{"formula": "Ga₂Zr₃ (100) surface", "sg": "P4/mbm", "case": "3.7 Å film", "xc": "GGA-PBE", "mean distance to the nearest neighbour [Å]": 2.816, "distance between the film's outermost nuclei [Å]": 2.208, "shortest distance between two atoms [Å]": 2.722}
{"formula": "Sn2CdSeTe2", "sg": "P21/m", "case": "(010) surface, 8.8 Å film", "xc": "GGA-PBE", "mean distance to the nearest neighbour [Å]": 2.827, "distance between the film's outermost nuclei [Å]": 7.616, "shortest distance between two atoms [Å]": 2.649}
{"formula": "Ga", "sg": "Cmce", "case": "(100) surface, 4.5 Å film", "xc": "GGA-PBEsol", "mean distance to the nearest neighbour [Å]": 2.520, "distance between the film's outermost nuclei [Å]": 2.316, "shortest distance between two atoms [Å]": 2.520}
{"formula": "SnSiO₄ (110) surface", "sg": "C222₁", "case": "10.2 Å film", "xc": "r2SCAN meta-GGA", "mean distance to the nearest neighbour [Å]": 1.687, "distance between the film's outermost nuclei [Å]": 7.829, "shortest distance between two atoms [Å]": 1.592}
{"formula": "AgLiCl₂ (112̄0) surface", "sg": "R3m", "case": "4.0 Å film", "xc": "GGA-PBEsol", "mean distance to the nearest neighbour [Å]": 2.369, "distance between the film's outermost nuclei [Å]": 1.937, "shortest distance between two atoms [Å]": 2.363}
{"formula": "MgSiN2", "sg": "P3m1", "case": "(11-20) surface, 7.8 Å film", "xc": "GGA-PBE", "mean distance to the nearest neighbour [Å]": 1.777, "distance between the film's outermost nuclei [Å]": 6.813, "shortest distance between two atoms [Å]": 1.635}
{"formula": "Ga₄InAs₄Sb (112̄0) surface", "sg": "R3m", "case": "4.1 Å film", "xc": "GGA-PBEsol", "mean distance to the nearest neighbour [Å]": 2.446, "distance between the film's outermost nuclei [Å]": 2.941, "shortest distance between two atoms [Å]": 2.397}
{"formula": "fcc Au (311) surface", "case": "8.6 Å film", "xc": "GGA-PBEsol", "mean distance to the nearest neighbour [Å]": 2.800, "distance between the film's outermost nuclei [Å]": 7.089, "shortest distance between two atoms [Å]": 2.779}
{"formula": "AlGaAu (110) surface", "sg": "F4̄3m", "case": "10.8 Å film", "xc": "GGA-PBE", "mean distance to the nearest neighbour [Å]": 2.635, "distance between the film's outermost nuclei [Å]": 9.055, "shortest distance between two atoms [Å]": 2.595}
{"formula": "PbSiO₄ (100) surface", "sg": "Pmn2₁", "case": "7.5 Å film", "xc": "DFT-LDA", "mean distance to the nearest neighbour [Å]": 1.858, "distance between the film's outermost nuclei [Å]": 6.788, "shortest distance between two atoms [Å]": 1.614}
{"formula": "GeS₂ (0001) surface", "sg": "P3₂21", "case": "9.2 Å film", "xc": "DFT-LDA", "mean distance to the nearest neighbour [Å]": 2.167, "distance between the film's outermost nuclei [Å]": 8.349, "shortest distance between two atoms [Å]": 2.055}
{"formula": "layered TiLiO₂ (112̄0) surface", "case": "7.2 Å film", "xc": "GGA-PBEsol", "mean distance to the nearest neighbour [Å]": 1.951, "distance between the film's outermost nuclei [Å]": 5.696, "shortest distance between two atoms [Å]": 1.889}
{"formula": "Al₆Co (010) surface", "sg": "Immm", "case": "7.5 Å film", "xc": "GGA-PBE", "mean distance to the nearest neighbour [Å]": 2.510, "distance between the film's outermost nuclei [Å]": 6.535, "shortest distance between two atoms [Å]": 2.287}
{"formula": "CuCo (112̄0) surface", "sg": "P6̄m2", "case": "6.1 Å film", "xc": "GGA-PBEsol", "mean distance to the nearest neighbour [Å]": 2.357, "distance between the film's outermost nuclei [Å]": 4.904, "shortest distance between two atoms [Å]": 2.279}
{"formula": "C", "sg": "R3̄m", "case": "2D sheet, 3 layers", "xc": "rev-vdW-DF2", "mean distance to the nearest neighbour [Å]": 1.423, "height between the outermost atoms [Å]": 6.814, "mean spacing of the layers [Å]": 3.407}
{"formula": "Al₂GaInSb₄ (010) surface", "sg": "Cm", "case": "11.0 Å film", "xc": "r2SCAN meta-GGA", "mean distance to the nearest neighbour [Å]": 2.675, "distance between the film's outermost nuclei [Å]": 9.641, "shortest distance between two atoms [Å]": 2.622}
{"formula": "CuPt-ordered GaInSb₂ (112̄0) surface", "case": "8.9 Å film", "xc": "GGA-PBEsol", "mean distance to the nearest neighbour [Å]": 2.687, "distance between the film's outermost nuclei [Å]": 7.632, "shortest distance between two atoms [Å]": 2.634}
{"formula": "PbBe₂LiGe (100) surface", "sg": "P4/nmm", "case": "5.9 Å film", "xc": "GGA-PBE", "mean distance to the nearest neighbour [Å]": 2.417, "distance between the film's outermost nuclei [Å]": 4.395, "shortest distance between two atoms [Å]": 2.249}
{"formula": "CaBAs (010) surface", "sg": "C2/m", "case": "7.1 Å film", "xc": "r2SCAN meta-GGA", "mean distance to the nearest neighbour [Å]": 2.280, "distance between the film's outermost nuclei [Å]": 6.365, "shortest distance between two atoms [Å]": 1.517}
{"formula": "FeNi (101̄0) surface", "sg": "R3̄m", "case": "3.6 Å film", "xc": "GGA-PBEsol", "mean distance to the nearest neighbour [Å]": 2.377, "distance between the film's outermost nuclei [Å]": 2.669, "shortest distance between two atoms [Å]": 2.369}
{"formula": "monoclinic AgO (001) surface", "case": "10.7 Å film", "xc": "r2SCAN meta-GGA", "mean distance to the nearest neighbour [Å]": 2.042, "distance between the film's outermost nuclei [Å]": 9.440, "shortest distance between two atoms [Å]": 2.004}
{"formula": "InScYN₃ (112̄0) surface", "sg": "P3m1", "case": "5.0 Å film", "xc": "GGA-PBE", "mean distance to the nearest neighbour [Å]": 2.150, "distance between the film's outermost nuclei [Å]": 3.446, "shortest distance between two atoms [Å]": 2.029}
{"formula": "ReRu", "sg": "R-3m", "case": "(11-20) surface, 8.1 Å film", "xc": "GGA-PBEsol", "mean distance to the nearest neighbour [Å]": 2.544, "distance between the film's outermost nuclei [Å]": 6.477, "shortest distance between two atoms [Å]": 2.500}
{"formula": "rock salt ScN (001) surface", "case": "9.0 Å film", "xc": "GGA-PBE", "mean distance to the nearest neighbour [Å]": 2.191, "distance between the film's outermost nuclei [Å]": 6.665, "shortest distance between two atoms [Å]": 2.180}
{"formula": "SbPO4", "sg": "P21/m", "case": "sheet, 2 layers", "xc": "r²SCAN+D3(BJ)", "mean distance to the nearest neighbour [Å]": 1.609, "height between the outermost atoms [Å]": 8.302, "mean spacing of the layers [Å]": 5.120}
{"formula": "M'-TaYO₄ (010) surface", "sg": "P2/c", "case": "5.5 Å film", "xc": "GGA-PBE", "mean distance to the nearest neighbour [Å]": 1.954, "distance between the film's outermost nuclei [Å]": 4.562, "shortest distance between two atoms [Å]": 1.847}
{"formula": "CsKSe", "sg": "F-43m", "case": "(110) surface, 5.7 Å film", "xc": "GGA-PBEsol", "mean distance to the nearest neighbour [Å]": 3.256, "distance between the film's outermost nuclei [Å]": 3.628, "shortest distance between two atoms [Å]": 3.147}
{"formula": "Al₅P₃As₂ (112̄0) surface", "sg": "R3m", "case": "7.9 Å film", "xc": "GGA-PBE", "mean distance to the nearest neighbour [Å]": 2.380, "distance between the film's outermost nuclei [Å]": 6.636, "shortest distance between two atoms [Å]": 2.335}
{"formula": "CdPbTe₂ (112̄0) surface", "sg": "R3̄m", "case": "6.7 Å film", "xc": "GGA-PBE", "mean distance to the nearest neighbour [Å]": 2.932, "distance between the film's outermost nuclei [Å]": 4.569, "shortest distance between two atoms [Å]": 2.805}
{"formula": "bcc W (110) surface", "case": "4.5 Å film", "xc": "GGA-PBE", "mean distance to the nearest neighbour [Å]": 2.615, "distance between the film's outermost nuclei [Å]": 2.074, "shortest distance between two atoms [Å]": 2.615}
{"formula": "Co", "case": "(0001) film, about 14 Å thick, with Pd for the outermost Co", "xc": "GGA-PBE", "mean distance to the nearest neighbour [Å]": 2.474, "height between the outermost atoms [Å]": 12.53, "distance from a replaced site to the nearest atom of the rest of the film [Å]": 2.669}
{"formula": "AlIn₂Sb₃ (112̄0) surface", "sg": "P3m1", "case": "9.1 Å film", "xc": "GGA-PBEsol", "mean distance to the nearest neighbour [Å]": 2.738, "distance between the film's outermost nuclei [Å]": 7.625, "shortest distance between two atoms [Å]": 2.655}